{"compound": "LiNb3O8", "space_group": "C2/c", "method": "LDA", "remark": "doubtful: it includes the strain energy of another functional's geometry", "energy of formation [eV/atom]": -3.04}
{"compound": "NbRu4Ti2W", "space_group": "P4/mmm", "method": "MACE-MPA-0 (machine-learned potential)", "energy of formation [eV/atom]": -0.35}
{"compound": "Ba2NbO6Zr", "space_group": "Fm-3m", "method": "HSE06", "remark": "doubtful: it includes the strain energy of another functional's geometry", "energy of formation [eV/atom]": -3.13}
{"compound": "Al2BeTe4", "space_group": "I-4", "method": "HSE06", "remark": "doubtful: it includes the strain energy of another functional's geometry", "energy of formation [eV/atom]": -0.55}
{"compound": "Au3GeSr2", "space_group": "R-3m", "method": "HSE06", "energy of formation [eV/atom]": -0.52}
{"compound": "As2BaLi4", "space_group": "R-3m", "method": "GGA-PBEsol", "energy of formation [eV/atom]": -0.86}
{"compound": "C2SiW", "space_group": "R3m", "method": "GGA-PBEsol", "energy of formation [eV/atom]": 0.30}
{"compound": "Ba2H2I2OS", "space_group": "Cm", "method": "r²SCAN", "remark": "doubtful: it includes the strain energy of another functional's geometry", "energy of formation [eV/atom]": -1.79}